| Formula | Symmetry | Theory | net magnetic moment μ [μB per atom] |
|---|---|---|---|
| SiSCl$_{2}$ | C2/m, No. 12 | r2SCAN+D4 | 0.00 |
| BePtLaH | P4/nmm, No. 129 | r²SCAN | 0.00 |
| Ta2Be2B2H | P-6m2 | r²SCAN | 0.00 |
| CuZnO$_{2}$H$_{2}$F$_{2}$ | Fdd2, No. 43 | r2SCAN+rVV10 | 0.00 |
| CoAsS | P2$_{1}$3, No. 198 | r²SCAN | 0.00 |
| AlK$_{3}$F$_{6}$ | I4/m, No. 87 | HSE06 | 0.00 |
| Nb$_{2}$TlCTe$_{2}$ | P$\bar{3}$m1, No. 164 | r²SCAN | 0.00 |
| Y$_{3}$Li$_{2}$Rb$_{4}$H$_{11}$ | I4mm, No. 107 | PBE | 0.00 |